r2SCAN gives Cu8Ge (I4/mmm) a bulk modulus B of 156 GPa.
r2SCAN+rVV10 shifted to the HSE06 gap predicts that In2MnSeS3 (No. 1) has a computed onset–gap separation (E_onset − E_gap) of 0.10 eV, an optical absorption edge at 10 μm⁻¹ (direct transitions only) of 3.31 eV, a direct contribution to the absorption coefficient at 589 nm of 0.00 per μm and a photovoltaic efficiency limit of a 0.5 μm film from direct optical transitions of 12.5 %.
r2SCAN gives PtGeSi (No. 14) an absorptive part of the interband relative permittivity at 0.5 eV of 86, an absorptive part of the interband relative permittivity at 0.75 eV of 50, an absorptive part of the interband relative permittivity at 1 eV of 33, an absorptive part of the interband relative permittivity at 1.25 eV of 20, an absorptive part of the interband relative permittivity at 1.5 eV of 15 and an absorptive part of the interband relative permittivity at 2 eV of 11.
r2SCAN predicts that ZrHfSb (No. 129) has a DOS(E_F) of 0.64 per eV per atom.
r2SCAN+rVV10 shifted to the HSE06 gap predicts that K2GeSe3 (No. 12) has a computed onset–gap separation (E_onset − E_gap) of 0.45 eV, an optical absorption edge at 10 μm⁻¹ (direct transitions only) of 3.38 eV, a direct contribution to the absorption coefficient at 589 nm of 0.00 per μm and a photovoltaic efficiency limit of a 0.5 μm film from direct optical transitions of 7.9 %.
r2SCAN+SOC gives AlIrCl6 (C2) a spin splitting of the valence band of 8 meV, a valence-band spin-splitting coefficient α of 0.09 eV Å and a spin splitting of the conduction band of 11 meV.
r2SCAN gives In5Mg5Sr2 (No. 47) a ΔE_f of -0.3 eV per atom.
r2SCAN gives Cu6La4CaS10 (No. 2) an electric field gradient V_zz at Ca of 1.10 ×10²¹ V/m², a η of the EFG at Ca of 0.21, an absolute value of eQV_zz/h at the calcium nucleus of 1.09 MHz and a highest zero-field quadrupole resonance frequency of the Ca nuclei of 0.232 MHz.